Simulation summary

formula; space group; system; method; remark; result
monoclinic Hf3TaS2Se6; #10; -; BEEF-vdW; doubtful: it includes the strain energy of another functional's geometry; formation energy from the elements -1.23 eV atom⁻¹
AuInTe2; -; neutral missing gold atom in a sheet, supercell of 32 atoms; hybrid DFT (HSE06); -; "separation of the outermost nuclei along the surface normal 3.760 Å; average outward displacement of the defect's nearest neighbors -0.886 Å; displacement d_max of the most displaced host atom 0.900 Å"
tetragonal BaIrSnGe; #129; platinum dopant on an iridium site, site fraction 1/8; SOGGA; -; near-Fermi-level density of states (DOS, window half-width ≈ 0.4 eV) 0.503 states/eV per atom
beta-MoGe2; #139; vanadium dopant on a molybdenum site, site fraction 1/9; PET-MAD-S 1.6 (machine-learned potential); -; energy of substitution 0.16 eV
tetragonal RhSn2; #140; silicon dopant on a rhodium site, site fraction 1/8; DFT (r2SCAN); -; near-Fermi-level density of states (DOS, window half-width ≈ 0.4 eV) 0.403 states/eV per atom
monoclinic RbHgF2Br; #11; (110) slab, 3.9 Å slab; DFT-PBEsol; -; surface energy per unit area 0.11 J m-2
CaGa4O7; C2/c; C substituting for O (site 2 of 4), 7.14% C; DFT (LDA); -; "total spin magnetic moment of the cell 2 μ_B; largest on-site spin moment 0.534 μ_B"
monoclinic In5Ga2As2Sb5; #8; magnesium dopant on an indium site (site 3 of 5), site fraction 1/15; hybrid DFT (HSE06); -; energy of substitution 0.31 eV
Au14AgAl; P4/mmm; neutral Al-on-Au antisite (site 3 of 5), 32-atom cell; vdW-DF2; -; near-Fermi-level density of states (DOS, window half-width ≈ 0.4 eV) 0.297 states/eV per atom
Nb3MoCN2; Immm; (100) surface, 4.4 Å film; WC; doubtful: it includes the strain energy of another functional's geometry; surface energy per unit area 1.84 J m-2
Ir2Pt2Ni3; C2/m; -; DFT-PBEsol; -; calculated energy gap 0.00 eV
trigonal TaGe2; #153; -; OFR2; -; near-Fermi-level density of states (DOS, window half-width ≈ 0.4 eV) 0.316 states/eV per atom
trigonal TaWCo4; #164; -; DFT-PBEsol; without LO-TO splitting; highest Γ-point phonon frequency 400 cm⁻¹
orthorhombic GeSbTe; #52; two-dimensional (2D) nanosheet, 1 monolayer; HSE06+D3(BJ); -; effective mass of electrons 1.42 mₑ
orthorhombic ZrTaNi4Si4; #65; -; DFT-PBEsol; -; bulk modulus B 201 GPa
orthorhombic Ta3Nb2C5; #71; (010) slab, 8.9 Å slab; optPBE-vdW; -; near-Fermi-level density of states (DOS, window half-width ≈ 0.2 eV) 0.331 states/eV per atom
Ti4NiZn; P4/mmm; (110) surface, 8.4 Å film; r2SCAN+rVV10; -; E_vac − E_F 4.13 eV
rhombohedral Ni2CuAl5; #160; (11-20) slab, 4.2 Å slab; EAM (force field); -; surface energy per unit area 1.36 J m-2
tetragonal Ti6Ga2N; #123; mercury dopant on a gallium site, site fraction 1/8; r2SCAN+SOC; -; near-Fermi-level density of states (DOS, window half-width ≈ 0.4 eV) 0.958 states/eV per atom
hexagonal TiVMo2N4; #187; (11-20) slab, 7.0 Å slab; HSE12; -; E_vac − E_F 3.98 eV
rhombohedral IrO3; #167; (11-20) slab, 4.8 Å slab; DFT (r2SCAN); -; surface energy per unit area 1.17 J m-2
trigonal Ti9Al3CN2; #164; -; PET-OMat-S (machine-learned potential); -; mixing energy relative to Ti3AlN and Ti3AlC in the Pm-3m structure -2.396 meV per atom
monoclinic KAsSe2; #9; chlorine dopant on a selenium site (site 2 of 4), site fraction 1/16; hybrid DFT (HSE06); -; "calculated gap between the highest occupied and lowest unoccupied levels 1.048 eV; total spin magnetic moment of the cell 1 μ_B; largest on-site spin moment 0.250 μ_B"
monoclinic ZrSnS2Se2; #12; two-dimensional (2D) nanosheet, 3L; r2SCAN+D3(BJ); -; calculated energy gap 0.27 eV